When a hydroxyl's O at interstitial H (charge +1) in InGaZnO4 (amorphous, low density, 5.24 g/cm³) is calculated with r²SCAN with a full core hole (remark: such values missed their lab check; a learned potential made the glass; some sites aren't minima in HSE06; some sites include a lasting rearrangement of the glass), the mean O K-edge absorption onset over 16 sites (cross-section threshold 0.25 Mb, 1 eV broadening, calibrated to the measured ZnO peak) is 533.49 eV, the oxygen K-edge X-ray absorption threshold, lowest of 16 sites, taken where the cross section reaches 0.25 Mb with 1 eV broadening and calibration against the measured peak of ZnO is 532.68 eV, the oxygen K-edge X-ray absorption threshold, highest of 16 sites, taken where the cross section reaches 0.25 Mb with 1 eV broadening and calibration against the measured peak of ZnO is 533.94 eV, the 1σ(E_onset) for O K-edge absorption over 16 sites is 0.35 eV, the mean E_onset at the O K edge (3 sites bonded to 1 Ga + 1 Zn, threshold 0.25 Mb, broadening 1 eV, calibrated to expt. ZnO peak) is 533.79 eV and the mean E_onset at the O K edge (3 sites bonded to 2 In + 1 Zn, threshold 0.25 Mb, broadening 1 eV, calibrated to expt. ZnO peak) is 533.35 eV.